DFT results

According to DFT-r2SCAN, Au2AgNiIn2 (C2) (+3% biaxial strain in the (010) plane, other dimensions held) has a frequency of the lowest Γ-point optical mode (negative values denote imaginary frequencies) of 34.11 cm^-1.
According to PET-OMAD-S (machine-learned potential), In4PBiSb2 (R3m) has a frequency of the lowest Γ-point optical mode (negative values denote imaginary frequencies) of 24.97 cm^-1.
At the PBEsol+DMFT level, CoPt3Al4 (R3) (at 6 GPa) shows a theoretical band gap Eg of 0.00 eV.
According to DFT-r2SCAN, MgYLa2O (P4/mmm) has an out-of-plane (c-axis) ρλ product of 14.71 10⁻¹⁶ Ω m².